DFT results

GGA-PBEsol run on Re solute atom at the [11̄0]-axis Σ11 symmetric tilt CSL boundary on the (113) plane of fcc Cu, one impurity atom per 0.85 nm² (remark: the same calculation in r2SCAN missed its lab check) finished: segregation energy at the most stable site, relative to a substitutional site in bulk Cu (negative = favorable segregation) = -0.11 eV